Calculated properties

r2SCAN with spin–orbit coupling gives n-type conduction in AgNbO3 (Pm-3m) a Seebeck coefficient α for a doping density of 1e+18/cm³ at 600 K of -675 μV K⁻¹, a Seebeck coefficient α for a doping density of 1e+19/cm³ at 600 K of -477 μV K⁻¹, a Seebeck coefficient α for a doping density of 1e+20/cm³ at 600 K of -283 μV K⁻¹ and a Seebeck coefficient α for a doping density of 1e+21/cm³ at 600 K of -109 μV K⁻¹.
HSE06 with spin–orbit coupling predicts that p-type carriers in Y3O3S (R-3) has a Seebeck coefficient α for a doping density of 1e+18/cm³ at 600 K of 798 μV K⁻¹, a Seebeck coefficient α for a doping density of 1e+19/cm³ at 600 K of 599 μV K⁻¹, a Seebeck coefficient α for a doping density of 1e+20/cm³ at 600 K of 400 μV K⁻¹ and a Seebeck coefficient α for a doping density of 1e+21/cm³ at 600 K of 198 μV K⁻¹.
r2SCAN with spin–orbit coupling gives n-type conduction in Mg2ZnWN4 (I-42m) a Seebeck coefficient α for a doping density of 1e+18/cm³ at 600 K of -555 μV K⁻¹, a Seebeck coefficient α for a doping density of 1e+19/cm³ at 600 K of -358 μV K⁻¹, a Seebeck coefficient α for a doping density of 1e+20/cm³ at 600 K of -171 μV K⁻¹ and a Seebeck coefficient α for a doping density of 1e+21/cm³ at 600 K of -47 μV K⁻¹.
r2SCAN with spin–orbit coupling gives n-type conduction in LiDyS2 (R-3m) a Seebeck coefficient α for a doping density of 1e+18/cm³ at 600 K of -605 μV K⁻¹, a Seebeck coefficient α for a doping density of 1e+19/cm³ at 600 K of -408 μV K⁻¹, a Seebeck coefficient α for a doping density of 1e+20/cm³ at 600 K of -217 μV K⁻¹ and a Seebeck coefficient α for a doping density of 1e+21/cm³ at 600 K of -72 μV K⁻¹.
r2SCAN with spin–orbit coupling predicts that electrons in wurtzite AlP (P63mc) has a Seebeck coefficient α for a doping density of 1e+18/cm³ at 600 K of -631 μV K⁻¹, a Seebeck coefficient α for a doping density of 1e+19/cm³ at 600 K of -434 μV K⁻¹, a Seebeck coefficient α for a doping density of 1e+20/cm³ at 600 K of -249 μV K⁻¹ and a Seebeck coefficient α for a doping density of 1e+21/cm³ at 600 K of -108 μV K⁻¹.
HSE06 with spin–orbit coupling gives electrons in Lu2ZrO5 (Cmcm) a Seebeck coefficient α for a doping density of 1e+18/cm³ at 600 K of -492 μV K⁻¹, a Seebeck coefficient α for a doping density of 1e+19/cm³ at 600 K of -297 μV K⁻¹, a Seebeck coefficient α for a doping density of 1e+20/cm³ at 600 K of -125 μV K⁻¹ and a Seebeck coefficient α for a doping density of 1e+21/cm³ at 600 K of -63 μV K⁻¹.
HSE06 with spin–orbit coupling gives holes in RbBiSiS4 (P21/c) a Seebeck coefficient α for a doping density of 1e+18/cm³ at 600 K of 738 μV K⁻¹, a Seebeck coefficient α for a doping density of 1e+19/cm³ at 600 K of 540 μV K⁻¹, a Seebeck coefficient α for a doping density of 1e+20/cm³ at 600 K of 342 μV K⁻¹ and a Seebeck coefficient α for a doping density of 1e+21/cm³ at 600 K of 147 μV K⁻¹.
HSE06 with spin–orbit coupling predicts that p-type carriers in SiO2 (Ibam) has a Seebeck coefficient α for a doping density of 1e+18/cm³ at 600 K of 832 μV K⁻¹, a Seebeck coefficient α for a doping density of 1e+19/cm³ at 600 K of 633 μV K⁻¹, a Seebeck coefficient α for a doping density of 1e+20/cm³ at 600 K of 435 μV K⁻¹ and a Seebeck coefficient α for a doping density of 1e+21/cm³ at 600 K of 236 μV K⁻¹.
HSE06 with spin–orbit coupling gives p-type carriers in K3NaW2O8 (C2/c) (remark: The holes are so heavy that they may hop rather than move in bands, which the calculation assumes) a Seebeck coefficient α for a doping density of 1e+18/cm³ at 600 K of 869 μV K⁻¹, a Seebeck coefficient α for a doping density of 1e+19/cm³ at 600 K of 670 μV K⁻¹, a Seebeck coefficient α for a doping density of 1e+20/cm³ at 600 K of 472 μV K⁻¹ and a Seebeck coefficient α for a doping density of 1e+21/cm³ at 600 K of 272 μV K⁻¹.
HSE06 with spin–orbit coupling predicts that p-type carriers in pyrite-type SiP2 (Pa-3) has a Seebeck coefficient α for a doping density of 1e+18/cm³ at 600 K of 21 μV K⁻¹, a Seebeck coefficient α for a doping density of 1e+19/cm³ at 600 K of 21 μV K⁻¹, a Seebeck coefficient α for a doping density of 1e+20/cm³ at 600 K of 24 μV K⁻¹ and a Seebeck coefficient α for a doping density of 1e+21/cm³ at 600 K of 29 μV K⁻¹.
r2SCAN with spin–orbit coupling predicts that electrons in TaSbO4 (Pnna) has a Seebeck coefficient α for a doping density of 1e+18/cm³ at 600 K of -746 μV K⁻¹, a Seebeck coefficient α for a doping density of 1e+19/cm³ at 600 K of -547 μV K⁻¹, a Seebeck coefficient α for a doping density of 1e+20/cm³ at 600 K of -350 μV K⁻¹ and a Seebeck coefficient α for a doping density of 1e+21/cm³ at 600 K of -160 μV K⁻¹.
r2SCAN with spin–orbit coupling gives n-type conduction in type-II clathrate Ge (Fd-3m) (remark: The undoped crystal's own electrons and holes change the coefficient by 10 μV/K or more up to 10¹⁸ per cm³ at 900 K, and the second set's often at heavier doping and lower temperature too. Those values hang on the gap, and on giving electrons and holes the same relaxation time. r2SCAN usually makes a gap too narrow. In the DFT code and without spin-orbit coupling, HSE06 gives these bands a gap of 1.43 eV) a Seebeck coefficient α for a doping density of 1e+18/cm³ at 600 K of -491 μV K⁻¹, a Seebeck coefficient α for a doping density of 1e+19/cm³ at 600 K of -296 μV K⁻¹ and a Seebeck coefficient α for a doping density of 1e+20/cm³ at 600 K of -123 μV K⁻¹.
HSE06 with spin–orbit coupling predicts that n-type conduction in Ba3WO6 (C2/m) has a Seebeck coefficient α for a doping density of 1e+18/cm³ at 600 K of -594 μV K⁻¹, a Seebeck coefficient α for a doping density of 1e+19/cm³ at 600 K of -398 μV K⁻¹, a Seebeck coefficient α for a doping density of 1e+20/cm³ at 600 K of -220 μV K⁻¹ and a Seebeck coefficient α for a doping density of 1e+21/cm³ at 600 K of -101 μV K⁻¹.
HSE06 with spin–orbit coupling gives n-type conduction in SnSiSe4 (P-42c) a Seebeck coefficient α for a doping density of 1e+18/cm³ at 600 K of -400 μV K⁻¹, a Seebeck coefficient α for a doping density of 1e+19/cm³ at 600 K of -218 μV K⁻¹ and a Seebeck coefficient α for a doping density of 1e+20/cm³ at 600 K of -93 μV K⁻¹.
HSE06 with spin–orbit coupling predicts that p-type carriers in GeS2 (P42/nmc) has a Seebeck coefficient α for a doping density of 1e+18/cm³ at 600 K of 761 μV K⁻¹, a Seebeck coefficient α for a doping density of 1e+19/cm³ at 600 K of 562 μV K⁻¹, a Seebeck coefficient α for a doping density of 1e+20/cm³ at 600 K of 364 μV K⁻¹ and a Seebeck coefficient α for a doping density of 1e+21/cm³ at 600 K of 169 μV K⁻¹.
HSE06 with spin–orbit coupling gives electrons in CaO2 (Immm) a Seebeck coefficient α for a doping density of 1e+18/cm³ at 600 K of -655 μV K⁻¹, a Seebeck coefficient α for a doping density of 1e+19/cm³ at 600 K of -457 μV K⁻¹, a Seebeck coefficient α for a doping density of 1e+20/cm³ at 600 K of -264 μV K⁻¹ and a Seebeck coefficient α for a doping density of 1e+21/cm³ at 600 K of -105 μV K⁻¹.
HSE06 with spin–orbit coupling gives electrons in Ba2Mg3F10 (C2/m) a Seebeck coefficient α for a doping density of 1e+18/cm³ at 600 K of -495 μV K⁻¹, a Seebeck coefficient α for a doping density of 1e+19/cm³ at 600 K of -300 μV K⁻¹ and a Seebeck coefficient α for a doping density of 1e+20/cm³ at 600 K of -126 μV K⁻¹.
HSE06 with spin–orbit coupling predicts that p-type carriers in MgBe2Se3 (Cc) has a Seebeck coefficient α for a doping density of 1e+18/cm³ at 600 K of 620 μV K⁻¹, a Seebeck coefficient α for a doping density of 1e+19/cm³ at 600 K of 423 μV K⁻¹, a Seebeck coefficient α for a doping density of 1e+20/cm³ at 600 K of 238 μV K⁻¹ and a Seebeck coefficient α for a doping density of 1e+21/cm³ at 600 K of 94 μV K⁻¹.
r2SCAN with spin–orbit coupling gives p-type carriers in LaAuO (P4/nmm) (remark: The undoped crystal's own electrons and holes change the coefficient by 10 μV/K or more up to 10¹⁹ per cm³ at 600 K and up to 10²⁰ at 900 K, and the second set's often at heavier doping and lower temperature too. Those values, of which some even have their sign reversed, hang on the gap, and on giving electrons and holes the same relaxation time. r2SCAN usually makes a gap too narrow. HSE06 gives these bands a gap of 0.34 eV) a Seebeck coefficient α for a doping density of 1e+18/cm³ at 600 K of -57 μV K⁻¹, a Seebeck coefficient α for a doping density of 1e+19/cm³ at 600 K of 362 μV K⁻¹, a Seebeck coefficient α for a doping density of 1e+20/cm³ at 600 K of 232 μV K⁻¹ and a Seebeck coefficient α for a doping density of 1e+21/cm³ at 600 K of 125 μV K⁻¹.
r2SCAN with spin–orbit coupling gives holes in LaYO2(O2) (Cm) a Seebeck coefficient α for a doping density of 1e+18/cm³ at 600 K of 834 μV K⁻¹, a Seebeck coefficient α for a doping density of 1e+19/cm³ at 600 K of 635 μV K⁻¹, a Seebeck coefficient α for a doping density of 1e+20/cm³ at 600 K of 438 μV K⁻¹ and a Seebeck coefficient α for a doping density of 1e+21/cm³ at 600 K of 244 μV K⁻¹.
r2SCAN with spin–orbit coupling predicts that n-type conduction in Rb2CaH4 (I4/mmm) has a Seebeck coefficient α for a doping density of 1e+18/cm³ at 600 K of -675 μV K⁻¹, a Seebeck coefficient α for a doping density of 1e+19/cm³ at 600 K of -477 μV K⁻¹, a Seebeck coefficient α for a doping density of 1e+20/cm³ at 600 K of -279 μV K⁻¹ and a Seebeck coefficient α for a doping density of 1e+21/cm³ at 600 K of -101 μV K⁻¹.
HSE06 with spin–orbit coupling gives n-type conduction in TiSi2-type RuAl2 a Seebeck coefficient α for a doping density of 1e+18/cm³ at 600 K of -493 μV K⁻¹, a Seebeck coefficient α for a doping density of 1e+19/cm³ at 600 K of -522 μV K⁻¹, a Seebeck coefficient α for a doping density of 1e+20/cm³ at 600 K of -331 μV K⁻¹ and a Seebeck coefficient α for a doping density of 1e+21/cm³ at 600 K of -164 μV K⁻¹.
r2SCAN with spin–orbit coupling predicts that p-type carriers in beta-Zr2N2S (remark: The undoped crystal's own electrons and holes change the coefficient by 10 μV/K or more up to 10¹⁸ per cm³ at 900 K, and the second set's often at heavier doping and lower temperature too. Those values hang on the gap, and on giving electrons and holes the same relaxation time. r2SCAN usually makes a gap too narrow. HSE06 gives these bands a gap of 1.43 eV) has a Seebeck coefficient α for a doping density of 1e+18/cm³ at 600 K of 490 μV K⁻¹, a Seebeck coefficient α for a doping density of 1e+19/cm³ at 600 K of 294 μV K⁻¹ and a Seebeck coefficient α for a doping density of 1e+20/cm³ at 600 K of 118 μV K⁻¹.
HSE06 with spin–orbit coupling predicts that p-type carriers in Sr2YSbO6 (P21/c) (remark: The holes are so heavy that they may hop rather than move in bands, which the calculation assumes) has a Seebeck coefficient α for a doping density of 1e+18/cm³ at 600 K of 859 μV K⁻¹, a Seebeck coefficient α for a doping density of 1e+19/cm³ at 600 K of 660 μV K⁻¹, a Seebeck coefficient α for a doping density of 1e+20/cm³ at 600 K of 462 μV K⁻¹ and a Seebeck coefficient α for a doping density of 1e+21/cm³ at 600 K of 266 μV K⁻¹.
HSE06 with spin–orbit coupling predicts that p-type carriers in rhombohedral BaBiO3 has a Seebeck coefficient α for a doping density of 1e+18/cm³ at 600 K of 584 μV K⁻¹, a Seebeck coefficient α for a doping density of 1e+19/cm³ at 600 K of 505 μV K⁻¹, a Seebeck coefficient α for a doping density of 1e+20/cm³ at 600 K of 307 μV K⁻¹ and a Seebeck coefficient α for a doping density of 1e+21/cm³ at 600 K of 105 μV K⁻¹.
r2SCAN with spin–orbit coupling gives p-type carriers in GaSiTe3 (P-31m) (remark: The undoped crystal's own electrons and holes change the coefficient by 10 μV/K or more up to 10¹⁸ per cm³ at 300 K, up to 10¹⁹ at 600 K and up to 10²⁰ at 900 K, and the second set's often at heavier doping and lower temperature too. Those values, of which some even have their sign reversed, hang on the gap, and on giving electrons and holes the same relaxation time. r2SCAN usually makes a gap too narrow. HSE06 gives these bands a gap of 0.42 eV) a Seebeck coefficient α for a doping density of 1e+18/cm³ at 600 K of -37 μV K⁻¹, a Seebeck coefficient α for a doping density of 1e+19/cm³ at 600 K of 91 μV K⁻¹, a Seebeck coefficient α for a doping density of 1e+20/cm³ at 600 K of 195 μV K⁻¹ and a Seebeck coefficient α for a doping density of 1e+21/cm³ at 600 K of 112 μV K⁻¹.
r2SCAN with spin–orbit coupling predicts that n-type conduction in Bi2GeO5 (Cmc21) has a Seebeck coefficient α for a doping density of 1e+18/cm³ at 600 K of -539 μV K⁻¹, a Seebeck coefficient α for a doping density of 1e+19/cm³ at 600 K of -343 μV K⁻¹, a Seebeck coefficient α for a doping density of 1e+20/cm³ at 600 K of -162 μV K⁻¹ and a Seebeck coefficient α for a doping density of 1e+21/cm³ at 600 K of -29 μV K⁻¹.
r2SCAN with spin–orbit coupling gives p-type carriers in Ga2Ge2O7 (P21/c) a Seebeck coefficient α for a doping density of 1e+18/cm³ at 600 K of 838 μV K⁻¹, a Seebeck coefficient α for a doping density of 1e+19/cm³ at 600 K of 640 μV K⁻¹, a Seebeck coefficient α for a doping density of 1e+20/cm³ at 600 K of 442 μV K⁻¹ and a Seebeck coefficient α for a doping density of 1e+21/cm³ at 600 K of 243 μV K⁻¹.
r2SCAN with spin–orbit coupling gives p-type carriers in LiBaB3S6 (Cc) a Seebeck coefficient α for a doping density of 1e+18/cm³ at 600 K of 727 μV K⁻¹, a Seebeck coefficient α for a doping density of 1e+19/cm³ at 600 K of 529 μV K⁻¹, a Seebeck coefficient α for a doping density of 1e+20/cm³ at 600 K of 331 μV K⁻¹ and a Seebeck coefficient α for a doping density of 1e+21/cm³ at 600 K of 134 μV K⁻¹.
HSE06 with spin–orbit coupling gives n-type conduction in BaMg5Sb4 (P-3m1) a Seebeck coefficient α for a doping density of 1e+18/cm³ at 600 K of -562 μV K⁻¹, a Seebeck coefficient α for a doping density of 1e+19/cm³ at 600 K of -369 μV K⁻¹, a Seebeck coefficient α for a doping density of 1e+20/cm³ at 600 K of -181 μV K⁻¹ and a Seebeck coefficient α for a doping density of 1e+21/cm³ at 600 K of -49 μV K⁻¹.
HSE06 with spin–orbit coupling predicts that n-type conduction in Ag2GaAlTe4 (I-4) has a Seebeck coefficient α for a doping density of 1e+18/cm³ at 600 K of -354 μV K⁻¹, a Seebeck coefficient α for a doping density of 1e+19/cm³ at 600 K of -189 μV K⁻¹ and a Seebeck coefficient α for a doping density of 1e+20/cm³ at 600 K of -112 μV K⁻¹.
HSE06 with spin–orbit coupling predicts that p-type carriers in YAsSe (Pnma) has a Seebeck coefficient α for a doping density of 1e+18/cm³ at 600 K of -51 μV K⁻¹, a Seebeck coefficient α for a doping density of 1e+19/cm³ at 600 K of 48 μV K⁻¹, a Seebeck coefficient α for a doping density of 1e+20/cm³ at 600 K of 55 μV K⁻¹ and a Seebeck coefficient α for a doping density of 1e+21/cm³ at 600 K of 69 μV K⁻¹.